Simulation summary

We ran hybrid DFT (HSE06) on AuAlS2 (space group P3m1, no. 156) and found that its volumetric mass density is 6.592 g/cm³, its average nearest-neighbor distance is 2.370 Å, its cell length a is 3.502 Å, its unit-cell parameter c is 6.833 Å and its ⟨d⟩ from the Au site to its 4 NNs is 2.653 Å.
We ran DFT (r2SCAN) on GaAl2BSb4 (space group P3m1, no. 156) and found that its volumetric mass density is 4.872 g/cm³, its average nearest-neighbor distance is 2.523 Å, its cell length a is 4.186 Å, its unit-cell parameter c is 13.96 Å and its average distance from the Sb site to the atoms in its nearest-neighbour shell is 2.579 Å.
When In5N2PSb2 (space group Cm, no. 8) is calculated with DFT (r2SCAN), the volumetric mass density is 6.091 g/cm³, the average nearest-neighbor distance is 2.380 Å, the cell length a is 13.52 Å, the unit-cell edge length b is 4.064 Å, the unit-cell parameter c is 10.04 Å and the conventional unit cell angle β is 120.0 deg.
We ran hybrid DFT (HSE06) on LaLuV2O8 (space group I-4m2, no. 119) and found that its volumetric mass density is 5.390 g/cm³, its average nearest-neighbor distance is 1.811 Å, its cell length a is 7.258 Å, its unit-cell parameter c is 6.360 Å and its ⟨d⟩ from the La site to its 8 NNs is 2.466 Å.
We ran DFT (r2SCAN) on ZnNb2B6 (space group P6/mmm, no. 191) and found that its volumetric mass density is 6.381 g/cm³, its average nearest-neighbor distance is 1.990 Å, its cell length a is 5.310 Å, its unit-cell parameter c is 3.368 Å and its ⟨d⟩ from the Zn site to its 12 NNs is 2.439 Å.
We ran DFT (r2SCAN) on W2TaAl3 (space group Cmmm, no. 65) and found that its volumetric mass density is 11.16 g/cm³, its average nearest-neighbor distance is 2.707 Å, its cell length a is 4.318 Å, its unit-cell edge length b is 10.14 Å, its unit-cell parameter c is 4.278 Å and its ⟨d⟩ from the W site to its 12 NNs is 2.829 Å.
When Cd2I3Cl3 (space group C2, no. 5) is calculated with DFT (PBEsol), the volumetric mass density is 3.514 g/cm³, the average nearest-neighbor distance is 2.571 Å, the cell length a is 12.60 Å, the unit-cell edge length b is 6.482 Å, the unit-cell parameter c is 10.17 Å and the conventional unit cell angle β is 125.9 deg.
When KLiGeCl6 (space group F-43m, no. 216) is calculated with hybrid DFT (HSE06), the volumetric mass density is 2.393 g/cm³, the average nearest-neighbor distance is 2.547 Å, the cell length a is 9.725 Å and the ⟨d⟩ from the Li site to its 12 NNs is 3.441 Å.
We ran DFT (r2SCAN) on strontium metaniobate (space group C2/m, no. 12) and found that its volumetric mass density is 4.631 g/cm³, its average nearest-neighbor distance is 1.937 Å, its cell length a is 9.989 Å, its unit-cell edge length b is 3.869 Å, its unit-cell parameter c is 7.540 Å and its conventional unit cell angle β is 114.6 deg. Experimentally, SrNb2O6 (monoclinic, P21/c) has a density of 5.11 g/cm³ (298 K).
When TaTiMo2P4 (space group Pmm2, no. 25) is calculated with DFT (r2SCAN), the volumetric mass density is 7.566 g/cm³, the average nearest-neighbor distance is 2.466 Å, the cell length a is 3.261 Å, the unit-cell edge length b is 6.466 Å, the unit-cell parameter c is 5.669 Å and the ⟨d⟩ from the Ti site to its 6 NNs is 2.470 Å.
We ran DFT (PBEsol) on CdIrF6 (space group R-3, no. 148) (remark: doubtful) and found that its volumetric mass density is 6.150 g/cm³ and its cell length a is 5.187 Å.
When Sb2As2TeSe5 (space group Cm, no. 8) is calculated with r2SCAN+D3(BJ), the volumetric mass density is 5.634 g/cm³, the average nearest-neighbor distance is 2.607 Å, the cell length a is 13.99 Å, the unit-cell edge length b is 3.917 Å, the unit-cell parameter c is 9.927 Å and the conventional unit cell angle β is 96.98 deg.
When Ni2AuGa (space group Fm-3m, no. 225) is calculated with DFT (r2SCAN), the volumetric mass density is 12.27 g/cm³, the average nearest-neighbor distance is 2.565 Å, the cell length a is 5.924 Å and the ⟨d⟩ from the Ga site to its 8 NNs is 2.565 Å.
When D022 MoNi3 is calculated with DFT (r2SCAN), the volumetric mass density is 9.773 g/cm³, the average nearest-neighbor distance is 2.506 Å, the cell length a is 3.543 Å, the unit-cell parameter c is 7.363 Å and the ⟨d⟩ from the Mo site to its 12 NNs is 2.538 Å.
We ran DFT (r2SCAN) on NbMo3V8 (space group P-4m2, no. 115) and found that its volumetric mass density is 7.582 g/cm³, its average nearest-neighbor distance is 2.609 Å, its cell length a is 4.962 Å, its unit-cell parameter c is 7.012 Å, its avg. distance from Nb to its 16 NNs is 2.949 Å and its avg. distance from Mo to its 16 NNs is 2.938 Å.
When HfZrSi (space group P63/mmc, no. 194) is calculated with DFT (r2SCAN), the volumetric mass density is 8.904 g/cm³, the average nearest-neighbor distance is 2.776 Å, the cell length a is 4.751 Å, the unit-cell parameter c is 5.683 Å and the ⟨d⟩ from the Si site to its 11 NNs is 2.950 Å.
When BaPdZn2 (space group R3m, no. 160) is calculated with DFT (r2SCAN), the volumetric mass density is 6.392 g/cm³, the average nearest-neighbor distance is 2.744 Å, the cell length a is 4.456 Å, the unit-cell parameter c is 16.97 Å and the ⟨d⟩ from the Pd site to its 6 NNs is 2.625 Å.
We ran DFT (r2SCAN) on Cd5ZnSe6 (space group P3m1, no. 156) and found that its volumetric mass density is 5.482 g/cm³, its average nearest-neighbor distance is 2.603 Å, its cell length a is 4.276 Å, its unit-cell parameter c is 21.07 Å and its ⟨d⟩ from the Se site to its 4 NNs is 2.625 Å.
We ran HSE06+D3 on AlS (space group Fmm2) and found that its volumetric mass density is 2.204 g/cm³, its average nearest-neighbor distance is 2.301 Å, its cell length a is 3.551 Å, its unit-cell edge length b is 16.33 Å, its unit-cell parameter c is 6.136 Å and its average distance from the Al site to the atoms in its nearest-neighbour shell is 2.301 Å.
When La2SeSHF (space group P-6m2, no. 187) (superlattice with a 2 + 2 repeat) is calculated with DFT (r2SCAN), the volumetric mass density is 5.729 g/cm³, the average nearest-neighbor distance is 2.629 Å, the cell length a is 4.155 Å, the unit-cell parameter c is 15.85 Å, the avg. distance from Se to its 12 NNs is 3.156 Å and the avg. distance from S to its 12 NNs is 3.068 Å.
When As4Se4I3Br (space group Cm, no. 8) is calculated with r2SCAN+D3(BJ), the volumetric mass density is 5.030 g/cm³, the average nearest-neighbor distance is 2.630 Å, the cell length a is 13.44 Å, the unit-cell edge length b is 7.753 Å, the unit-cell parameter c is 9.380 Å and the conventional unit cell angle β is 133.4 deg.
When Cu2MnGeSe3Te (space group Cm, no. 8) is calculated with DFT (r2SCAN), the volumetric mass density is 5.443 g/cm³, the average nearest-neighbor distance is 2.445 Å, the cell length a is 8.195 Å, the unit-cell edge length b is 8.174 Å, the unit-cell parameter c is 6.931 Å and the conventional unit cell angle β is 125.5 deg.
When IrB4 (space group R-3m, no. 166) is calculated with DFT (r2SCAN), the volumetric mass density is 9.321 g/cm³, the average nearest-neighbor distance is 1.784 Å, the cell length a is 3.047 Å, the unit-cell parameter c is 15.65 Å and the ⟨d⟩ from the Ir site to its 8 NNs is 2.208 Å.
We ran DFT (r2SCAN) on Cd3ZnO4 (space group P-43m, no. 215) and found that its volumetric mass density is 6.445 g/cm³, its average nearest-neighbor distance is 2.061 Å, its cell length a is 4.936 Å and its ⟨d⟩ from the O site to its 4 NNs is 2.141 Å.